Computed values

Q: What does LDA on r2SCAN+rVV10 geometries give for a t-ZrO₂ (100) slab in vacuum (P42/nmc, 8 cation layers) (hkl in the 3.6 × 3.6 × 5.2 Å cell setting, 1 NH₃/37 Å² adsorbed on each face) (remark: not checked against measurements)?
A: The bulk energy of the parent phase with respect to monoclinic P21/c bulk is 54.7 meV per cation.